First-principles data

- Pd7Pt4Ta [P-1]: r2SCAN meta-GGA nearest-neighbour bond length d(Ta–Pt) 2.71 angstrom, Pt–Pt nearest-neighbor distance 2.73 angstrom, nearest-neighbour bond length d(Pd–Pt) 2.74 angstrom, Pd–Pd nearest-neighbor distance 2.75 angstrom
- CuNaTe3U [Cmcm]: r²SCAN+rVV10 nearest-neighbour bond length d(Cu–Te) 2.60 angstrom, nearest-neighbour bond length d(U–Te) 3.06 angstrom, nearest-neighbour bond length d(Na–Te) 3.27 angstrom
- HO3Sb [Fdd2]: r2SCAN meta-GGA nearest-neighbour bond length d(O–H) 0.97 angstrom, nearest-neighbour bond length d(Sb–O) 1.92 angstrom
- InP2Pd7 [I4/mmm]: r2SCAN meta-GGA nearest-neighbour bond length d(Pd–P) 2.37 angstrom, nearest-neighbour bond length d(Pd–In) 2.81 angstrom
- H2LiPSe2 [C2/m]: r²SCAN+rVV10 nearest-neighbour bond length d(P–H) 1.41 angstrom, nearest-neighbour bond length d(P–Se) 2.17 angstrom, nearest-neighbour bond length d(Li–Se) 2.62 angstrom
- Cs3F7Tc [P4/mbm]: r2SCAN meta-GGA nearest-neighbour bond length d(Tc–F) 1.94 angstrom, nearest-neighbour bond length d(Cs–F) 2.96 angstrom
- K3NS2O6·H2O [P-1]: r2SCAN meta-GGA nearest-neighbour bond length d(H–O) 0.97 angstrom, nearest-neighbour bond length d(S–O) 1.47 angstrom, nearest-neighbour bond length d(N–S) 1.60 angstrom, nearest-neighbour bond length d(K–O) 2.65 angstrom
- CuF6GaTl [C2]: r2SCAN meta-GGA nearest-neighbour bond length d(Ga–F) 1.85 angstrom, nearest-neighbour bond length d(Cu–F) 1.93 angstrom, nearest-neighbour bond length d(Tl–F) 2.72 angstrom
- RbNaIn2I6 [R3]: r²SCAN+rVV10 nearest-neighbour bond length d(In–I) 2.93 angstrom, nearest-neighbour bond length d(Na–I) 3.30 angstrom, nearest-neighbour bond length d(Rb–I) 3.55 angstrom
- Mg3Ga2Al2 [Immm]: r2SCAN meta-GGA Al–Al nearest-neighbor distance 2.63 angstrom, nearest-neighbour bond length d(Ga–Al) 2.65 angstrom, nearest-neighbour bond length d(Mg–Ga) 2.84 angstrom, nearest-neighbour bond length d(Mg–Al) 2.95 angstrom
- AsAu2Rb [Cmcm]: r²SCAN+rVV10 nearest-neighbour bond length d(Au–As) 2.44 angstrom, nearest-neighbour bond length d(Rb–Au) 3.48 angstrom
- EuHfS3 [Pnma]: r2SCAN meta-GGA nearest-neighbour bond length d(Hf–S) 2.52 angstrom, nearest-neighbour bond length d(Eu–S) 2.89 angstrom
- AgCl6CrRb2 [P-3m1]: r²SCAN+U+rVV10 nearest-neighbour bond length d(Cr–Cl) 2.38 angstrom, nearest-neighbour bond length d(Ag–Cl) 2.69 angstrom, nearest-neighbour bond length d(Rb–Cl) 3.45 angstrom
- LaYRh4 [F-43m]: r2SCAN meta-GGA Rh–Rh nearest-neighbor distance 2.67 angstrom, nearest-neighbour bond length d(La–Rh) 3.14 angstrom, nearest-neighbour bond length d(Y–Rh) 3.14 angstrom
- Nb5RhTa4 [P4/mmm]: r2SCAN meta-GGA nearest-neighbour bond length d(Nb–Rh) 2.79 angstrom, nearest-neighbour bond length d(Ta–Nb) 2.83 angstrom
- Tl2Pb3USe6 [C2/m]: r²SCAN+rVV10 nearest-neighbour bond length d(U–Se) 2.83 angstrom, nearest-neighbour bond length d(Pb–Se) 2.93 angstrom, nearest-neighbour bond length d(Tl–Se) 3.17 angstrom
- CaAgCoF6 [Cc]: r²SCAN+U nearest-neighbour bond length d(Co–F) 1.92 angstrom, nearest-neighbour bond length d(Ca–F) 2.25 angstrom, nearest-neighbour bond length d(Ag–F) 2.41 angstrom
- Ca5Po4Se [Immm]: r²SCAN+rVV10 nearest-neighbour bond length d(Ca–Se) 3.03 angstrom, nearest-neighbour bond length d(Ca–Po) 3.18 angstrom
- Au4Ca3Sn4 [Immm]: r2SCAN meta-GGA nearest-neighbour bond length d(Au–Sn) 2.73 angstrom, nearest-neighbour bond length d(Ca–Au) 3.21 angstrom
- La2MgRuSr [P4/mmm]: r2SCAN meta-GGA nearest-neighbour bond length d(La–Ru) 2.72 angstrom, nearest-neighbour bond length d(Mg–Ru) 2.81 angstrom, nearest-neighbour bond length d(Sr–Mg) 3.84 angstrom
- AsBr6CuTl [C2]: r²SCAN+rVV10 nearest-neighbour bond length d(Cu–Br) 2.38 angstrom, nearest-neighbour bond length d(As–Br) 2.43 angstrom, nearest-neighbour bond length d(Tl–Br) 3.23 angstrom
- EuO6PdTe [P312]: r2SCAN meta-GGA nearest-neighbour bond length d(Te–O) 1.94 angstrom, nearest-neighbour bond length d(Pd–O) 2.05 angstrom, nearest-neighbour bond length d(Eu–O) 2.41 angstrom
- CrRuTaV [P4mm]: r2SCAN meta-GGA nearest-neighbour bond length d(V–Cr) 2.54 angstrom, nearest-neighbour bond length d(V–Ru) 2.63 angstrom, nearest-neighbour bond length d(Ta–Cr) 2.64 angstrom
- Cu3Au-type Cu3Pt: r2SCAN meta-GGA nearest-neighbour bond length d(Pt–Cu) 2.61 angstrom